First-principles data

amorphous Al2O3 with 7.2 F atoms/nm², surface Al atom (bonded to F and 4 O, and to F of the adsorbate; 3.4 Å below the adsorbate-free surface's top heavy atom) beside reacted SiF4 (split into F3Si (on Al, F and O) and F (on Al)), coverage 0.90 per nm² | r²SCAN+rVV10 (remark: one small patch, and a learned potential made the glass; the surface is metastable, as it has a lower form; other products may be lower) | bond length Al-F 1.77 Å | shortest bond length Al-O 1.81 Å | longest bond length Al-O 1.99 Å | bond length Al-F (to the adsorbate) 2.07 Å
the reaction Co(iPr-dad)* → Co(CH3CH(CH3)NCHCHNC(CH3)CH3)* + H* on Al/Co-terminated CoAl(110), iPr-dad: 1,4-diisopropyl-1,4-diazabutadiene | rev-vdW-DF2 (remark: this method missed its lab check) | activation barrier from the adsorbed reactant 0.12 eV
free pair of neutral boron and iridium atoms, lowest electronic state found, classical scattering by the repulsive part of the potential, Ir striking B at rest, by laboratory energy | scalar-relativistic r²SCAN (remark: not checked against measurements) | nuclear stopping cross section (at 1878 eV) 471 eV Å² | nuclear stopping cross section (at 5634 eV) 850 eV Å² | nuclear stopping cross section (at 18781 eV) 1380 eV Å² | nuclear stopping cross section (at 56344 eV) 1900 eV Å²
amorphous MoO3 with 4.1 OH/nm² (model of the native oxide on Mo), MoO2Br2 adsorbed, 1.46 nm² cell, gas at 10 Pa | transition-state theory on r²SCAN+rVV10 (remark: not checked against measurements; one patch of a glass that a learned potential made) | log10 of the equilibrium fractional coverage by the intact molecule, ignoring reactions (250 °C) -5.4
SiGe (F-43m) with Sn on 1.56% of the Ge sites (3.7×10²⁰ cm⁻³), ordered alloy, periodic array of neutral dopants, at the undoped r2SCAN lattice, no spin-orbit coupling | TASK on r²SCAN geometries (remark: not checked against measurements) | shift of the valence band edge on doping (aligned at the host's cores) 0.015 eV | spectral weight kept by the valence band edge 99 % | share of the valence band edge on Sn 1.7 % | shift of the conduction band edge on doping (aligned at the host's cores) 0.000 eV | spectral weight kept by the conduction band edge 99 % | share of the conduction band edge on Sn 0.8 %
amorphous indium zinc oxide (In:Zn = 5:1 in atomic ratio) with interstitial oxygen, at a site where it rests at charge 0 as a peroxide ion, with O bonded to In at 2.11 Å, In at 2.27 Å, and O bonded to Zn at 2.15 Å, In at 2.23 Å, In at 2.23 Å | HSE06 hybrid DFT (remark: a learned potential made the glass; not checked against measurements, and a related check on crystals missed; a single hole may be bound too weakly; one site in one model) | transition level below conduction band (0/-1) -0.41 eV | transition level below conduction band (-1/-2) 1.00 eV | transition level above valence band (0/-1) 2.33 eV | transition level above valence band (-1/-2) 0.91 eV
Ca/Si co-substituted AlN in the layered hexagonal phase, kept flat, with cation-site fractions of 16.7% and 16.7%, respectively, stress-free, one quasi-random Al32Ca8Si8N48 cell | r²SCAN+rVV10 (remark: not checked against measurements) | lattice constant a 3.367 Å | lattice constant c 4.288 Å
iridium | r2SCAN meta-GGA (remark: not checked against measurements) | ballistic conductance per area (across the (001) plane) 2.02 ×10¹⁵ S/m² | ballistic conductance per area (across the (110) plane) 2.01 ×10¹⁵ S/m² | ballistic conductance per area (across the (111) plane) 1.89 ×10¹⁵ S/m² | ballistic conductance per area (mean over all planes) 2.01 ×10¹⁵ S/m²